First-principles data

1. interstitial H near the interface of amorphous Al2O3 on ZnO(11-20), 1.8 Å from interface 1 in a-Al₂O₃, bonded to 1 O for q = +1 and to 1 Al for q = -1: hybrid DFT (HSE06) (remark: one site in one model; one charge is only metastable; not converged with the cell's size; this method missed its lab check; includes rebonding) defect level above the ZnO VBM for a change of charge from 0 to +1 with atoms frozen in the initial-state geometry -0.05 eV, ionic relaxation energy in charge state +1 after a vertical transition from charge state 0 5.62 eV, mass-weighted atomic displacement on charge capture or emission, ΔQ (+1/0) 7.6 amu^½ Å